Calculated properties

At the detailed balance with unit sticking on optB88-vdW//rev-vdW-DF2 level, adsorbed RuO2 on Ru(10-15) (remark: the same calculation in rev-vdW-DF2 missed its lab check on binding energies) shows a log10 k_des(200 °C) in s⁻¹ of -49.9, a log10 k_des(300 °C) in s⁻¹ of -38.1 and a log10 k_des(400 °C) in s⁻¹ of -29.9.
At the PBE0-D3(BJ) on r2SCAN+rVV10 geometries level, the reaction Si-CH3 + HBr → Si-Br + CH4 of one molecule with one Si-CH3 bond in organosilicate glass (SiCOH) with CH3/Si = 2/3 (Si27C18O45H54 model) (one bond selected for low E_TS, r = 1.83 Å, θ(Si–C–X) = 110°/110°/113°, nearest neighbors of attacked Si: 3 O and 1 C, of leaving C: 3 H and 1 Si) (remark: the same calculation in r2SCAN+rVV10 missed its lab check on reaction energies; the glass is a bond-switching model) shows a final-state energy relative to the free reactant molecule and pristine glass (by-product in the gas phase, negative if exoergic) of -0.96 eV.
According to r2SCAN-D4/SMD//B3LYP-D4, the Si-C bond-breaking step in wet etching of low-k SiCOH (modeled by the Si(OH)2F-CH3 cluster) by aqueous OH⁻ (3 additional explicit H₂O, etchant at 1 mol L⁻¹, associative reaction path) (remark: this method missed its lab check) has a Gibbs free energy of activation ΔG‡ at 25 °C for the greatest climb from the reactants or any previously reached minimum of 133.2 kJ mol⁻¹ and a log10 of the pseudo-first-order Eyring rate constant per bond in s⁻¹ at 25 °C and 1 mol/L etchant of -10.5.
According to PBE0-D3(BJ)//ωB97X-D3(BJ), the gas-phase dissociative ionization e⁻ + GeH2(tBu) → GeH2⁺ (as loosely held pieces) + tBu + 2 e⁻ (remark: not checked against measurements) has a thermodynamic energy threshold E_thr at 0 K of 10.59 eV.
At the r2SCAN level, YNi2Ge2 in I4/mmm (remark: not checked against measurements) shows a S_F,open/S_F,total of 75 %, a fraction of the total Fermi surface area in closed hole pockets of 23 % and a closed electron pocket share of the Fermi surface area of 2 %.
According to HSE06 on r2SCAN geometries, an O atom (bonded to 2 In and 1 Zn; 2.92 Å from the defect) at interstitial H (charge -1; as a hydroxyl; nearest metals Zn at 2.5 Å, In at 2.7 Å, In at 2.9 Å, Zn at 3.0 Å and In at 3.4 Å) in amorphous InGaZnO4 of low density (5.24 g/cm³) (remark: such values missed their lab check; a learned potential made the glass; the structure isn't a minimum in HSE06; it may ionize in a larger cell; metals trap two of the electrons, and in HSE06 such forms are almost never as stable as charge +1) has a NQCC C_Q for ¹⁷O of 5.12 MHz.
At the PBEsol ΔSCF on r2SCAN+rVV10 geometries level, an Al atom (in C4H10AlO; bonded to O and C, and to Co of the surface) of reacted AlMe2(OiPr) (split into C4H10AlO (on Co and Si) and CH3 (on Si)) on bare CoSi2(111), ending in a Si-Co-Si trilayer (coverage 0.91 per nm²) (remark: its lab check passed, but had no case like this; its calibration, in a metal, may not carry over; other products may be lower) shows an Al 2p3/2 core-electron binding energy (CEBE) from E_F on a scale anchored to one measured line of 73.27 eV.
At the a mean-field microkinetic model on rev-vdW-DF2 (worse than guessing on published processes) level, thermal ALD of molybdenum films on Mo(110) from MoOCl4, with CH3CH(CH3)OH as the second reactant (doses: 10 Pa for 2 s then 100 Pa for 10 s, with 5 s purges) (remark: this model missed its lab check; saturation is unsure, as dense layers rebuild the surface; no growth of Mo, with solid MoO2 favoured; that may be false, as this functional puts deposition too far uphill) shows a net per-cycle Mo growth at 200 °C of 0.00 atoms/nm², a net per-cycle Mo growth at 300 °C of 0.00 atoms/nm² and a net per-cycle Mo growth at 400 °C of 0.00 atoms/nm².
According to transition-state theory on rev-vdW-DF2//r2SCAN+rVV10, the reaction OH* + HCOOH → O2CH* + H2O on amorphous SiO2 with 4.1 OH per nm² (1.45 nm² cell, gas at 10 Pa) (remark: not checked against measurements; one patch of a glass that a learned potential made; other bonds change too; the slab has a lower form; with estimated vibrations) has an Arrhenius-form activation energy for release of the gaseous product from the surface at 250 °C of 0.43 eV and a log10 of the desorption rate constant of the gaseous product in s⁻¹ at 250 °C of 11.6.
According to a collision-limit estimate on ωB97M-V//PBE0-D3(BJ), the gas-phase reaction ZnCl2(NH2Me) → ZnCl2 + MeNH2 (remark: not checked against measurements) has a log10 of the upper limit to the high-pressure-limit rate constant (s⁻¹) at 200 °C of 6.0, a log10 of the upper limit to the high-pressure-limit rate constant (s⁻¹) at 300 °C of 7.8 and a log10 of the upper limit to the high-pressure-limit rate constant (s⁻¹) at 400 °C of 9.1.
At the r2SCAN with HSE06 band edges level, a substitutional tin impurity at the aluminum site in YAG (YAG) in Ia-3d (site 16a, CN = 6 (O), d_avg = 1.92 Å, Δμ(Sn) = 0 eV, Δμ(Al) = 0 eV vs. the elements) (remark: not checked against measurements) shows a formation energy at the VBM for charge state +1 of 0.94 eV, a formation energy at the VBM for charge state -1 of 11.86 eV and a defect formation energy E^f for a mid-gap Fermi level of 4.07 eV.
At the HSE06 level, a C dangling bond (backed by three Si) near the interface of nitrided SiO2 on the polar faces of 4H-SiC (1.0 Å into the 4H-SiC from interface 2, the C face, (000-1), of 4H-SiC against nitrided SiO2) (remark: one site in one model; one charge is only metastable; this method failed its lab check) shows a Fermi level above the 4H-SiC VBM at which charge states +1 and 0 have equal formation energy of -0.21 eV.